First-principles data

We ran rev-vdW-DF2 on SiH2(NHtBu)2 adsorbed on bare NiSi(010), in the setting Pnma, whose b is the shortest axis (coverage 0.44 per nm², intact) (remark: the thin slab distorts; the surface is metastable, as it has a lower form) and found that its shortest interfacial Si-Ni bond, adsorbate Si to substrate Ni is 2.26 Å.